DFT results

potassium metaphosphate (space group No. 57), treated as non-magnetic by r²SCAN0 => computed least direct gap 8.67 eV, density 2.85 g/cm³ [experiment: KPO3 (phase not stated): density 2.393 g/cm³]
LaTiRuO6 (space group P312) by HSE06 => computed least direct gap 2.86 eV
AgCu3MnTeO6 (space group C2) by r²SCAN+U => computed least direct gap 0.74 eV
Bi7 Mg12 Sb1 (space group No. 148) by HSE06 => computed least direct gap 0.74 eV
Ge1 Mn1 S3 (space group No. 122) by r²SCAN+rVV10 => computed least direct gap 2.32 eV
ScPS4 (space group C2/m) by HSE06 => computed least direct gap 2.52 eV
Cr1 Na1 Te2 (space group No. 186) by HSE06 => computed least direct gap 1.26 eV
AgTiVO5 (space group Cc) by r2SCAN => computed least direct gap 1.97 eV
Mg3As2 (space group P63/mmc) by r²SCAN+rVV10 => computed least direct gap 1.77 eV [experiment: Mg3As2 (cubic, Ia-3): band gap 2.6 eV]
Sc2Se3 (space group Immm) by r²SCAN+rVV10 => computed least direct gap 1.56 eV [experiment: Sc2Se3 (Fddd): band gap 2.13 eV]
Zr(HPO4)F2 (space group P-1) by HSE06 => computed least direct gap 6.99 eV
Ba1 Ge1 Ra1 (space group No. 216) by r2SCAN => computed least direct gap 0.18 eV